1. PrFe₄Sb₁₂ [Im3̄], (100) surface, outermost layer 4 Sb, subsurface 4 Fe and, on the other side, outermost layer PrSb₄, subsurface 4 Sb: r²SCAN surface energy averaged over both terminations 0.73 J/m2, mean tensile surface stress averaged over in-plane directions 0.1 N/m
2. AgMgNiF₆ [C2/c], (001) surface, outermost layer 3 F, subsurface MgNi, from the bulk band edges: HSE ionization potential (IP) 10.7 eV
3. HfPdGa [P6̄2c], (101̄0) surface, outermost layer Hf, subsurface Pd₂Ga₂: r²SCAN WF 4.3 eV
4. Rh₈Zn₅B₄ [Cmmm], (130) surface, outermost layer Zn, subsurface Rh: r²SCAN WF 4.4 eV
5. HfZr3Ru4 [R-3m], (10-11) surface, ending in half a plane of Zr over Ru, Zr, Ru and Hf: r²SCAN change in distance of the outermost Zr atoms from the slab midplane on relaxation -0.19 Å
6. C₁₂H₁₂Br₂CdN₂O₂ [P1̄], V_H defect, 2i site at (0.39, 0.61, 0.15): r2SCAN+rVV10 with HSE06 band edges zero-phonon energy for electron capture at a centre of charge +1 2.05 eV, lattice reorganization energy λ (e⁻ capture, initial q = +1) 0.34 eV, average vibrational quantum for electron capture by a centre of charge +1 101 meV, classical NMP barrier (e⁻ capture, initial charge state +1) 2.20 eV, luminescence peak if a centre of charge +1 captures an electron radiatively 1.72 eV, emission linewidth at room temperature for electron capture by the +1 charge state 0.44 eV
7. AgIn₅Te₈ [P4̄2m], (101) surface, outermost layer 2 Te, subsurface 2 In: r2SCAN+rVV10 specific surface energy 0.5 J/m2
8. beta-tin tetraborate, Oᵢ defect: r2SCAN with HSE06 band edges (remark: further charges may be stable) zero-phonon line for hole capture in charge state -2 2.62 eV, relaxation energy for hole capture in charge state -2 2.13 eV
9. Ba₈Ca₂Mg [C2/m], (010) surface, outermost layer Ba₈Ca₂Mg, subsurface Ba₈Ca₂Mg: r²SCAN WF 2.5 eV
10. Y(CN2)F [P21/m], O on N's site, site 2e at 0.56 0.25 0.78, in equilibrium with the phases into which the crystal would decompose: r2SCAN with HSE06 band edges formation energy (charge +1, Fermi level at VBM) 0.12 eV, formation energy (charge 0, Fermi level at VBM) 3.57 eV, formation energy (charge -1, Fermi level at VBM) 6.69 eV
11. SrCaMgSbAs [Cmc21], Er on Ca's site: HSE (remark: 4f levels left out) donor level (+1/0) above Ev 1.54 eV, donor level (+1/0) below Ec 0.02 eV
12. β-potassium tetrafluoroargentate(II), (010) surface, outermost layer F, subsurface K, from the bulk band edges: HSE E_vac − E_CBM 3.6 eV